Computed values

Crystal	System	Theory	Remark	Change in specific resistance relative to the clean grain boundary [fΩ m²]	AR [fΩ m²]	Average reflection probability R [%]	G/A (Landauer) [×10¹⁵ S/m²]
bcc-W Σ17(530)[001] STGB (solute: B)	interstitial, 1.14 solute atoms per nm²	LAK + Landauer transport	the same calculation in r2SCAN missed its lab check on pure metals' clean boundaries; may not be converged	-0.16	1.61	54.2	0.3364
Al-site W in the Σ5 (210)/[001] symmetric tilt GB of NiAl with the CsCl structure	5.45 solute atoms per nm²	PBEsol + Landauer transport	the same calculation in r2SCAN missed its lab check on pure metals' clean boundaries; may not be converged	0.706	1.49	60.3	0.4052
O-doped Σ5 (210)[001] symmetric tilt grain boundary in fcc Ir	interstitial, 1.21 solute atoms per nm²	PBEsol+SOC + Landauer transport	the same calculation in r2SCAN missed its lab check on pure metals' clean boundaries; may not be converged	0.066	0.564	52.5	0.9295